Calculated properties

r²SCAN gives Pt2Ga3 intermetallic in No. 164 a ρ0 × λ (∥ c) of 25.34 10⁻¹⁶ Ω m².

r²SCAN gives LiCd2P2 in I4/mmm (on the lattice of LiCu2P2) a ρ0 × λ (∥ c) of 7.641 10⁻¹⁶ Ω m².

r²SCAN predicts that Ti2VCN2 in P3m1 has a ρ0 × λ (∥ c) of 10.85 10⁻¹⁶ Ω m².

r²SCAN gives TiMoN (titanium molybdenum nitride) in No. 109 (in the unit cell of TiMoC) a ρ0 × λ (∥ c) of 16.27 10⁻¹⁶ Ω m².

GGA-PBE gives L11 PtCu a ρ0 × λ (∥ c) of 14.85 10⁻¹⁶ Ω m².

r²SCAN gives epsilon-dititanium nitride in No. 136 a ρ0 × λ (∥ c) of 7.396 10⁻¹⁶ Ω m².

r²SCAN gives Hf2ZrC3 (hafnium zirconium carbide) in No. 164 a ρ0 × λ (∥ c) of 29.44 10⁻¹⁶ Ω m².

GGA-PBEsol gives ordered Zr0.5Hf0.5C in No. 187 a ρ0 × λ (∥ c) of 16.98 10⁻¹⁶ Ω m².

r²SCAN gives hexagonal titanium diboride a ρ0 × λ (∥ c) of 27.73 10⁻¹⁶ Ω m².

GGA-PBEsol predicts that B2 PdCu (+2.4% biaxial strain in (001), no Poisson relaxation) has a ρ0 × λ (∥ c) of 8.707 10⁻¹⁶ Ω m², a ΔE vs. the undeformed cell of 16.55 meV/atom and a mean in-plane stress σ∥ (positive = tensile) of 7.968 GPa.

GGA-PBEsol gives Zr2Ni in I4/mcm a ρ0 × λ (∥ c) of 13.27 10⁻¹⁶ Ω m².

GGA-PBEsol gives 3R-CaSi2 in R-3m a ρ0 × λ (∥ c) of 35.51 10⁻¹⁶ Ω m².

GGA-PBE gives α-hafnium a ρ0 × λ (∥ c) of 11.65 10⁻¹⁶ Ω m².

r²SCAN gives Be in P63/mmc (at 2.5 GPa) a ρ0 × λ (∥ c) of 25.73 10⁻¹⁶ Ω m².

GGA-PBEsol gives SrIr2 intermetallic in No. 227 (+3% (001) biaxial strain) a ρ0 × λ (∥ c) of 11.66 10⁻¹⁶ Ω m², a ΔE vs. the undeformed cell of 21.21 meV/atom and a mean in-plane stress σ∥ (positive = tensile) of 6.033 GPa.

GGA-PBEsol predicts that AgCu2Sn in P-6m2 has a ρ0 × λ (∥ c) of 8.025 10⁻¹⁶ Ω m².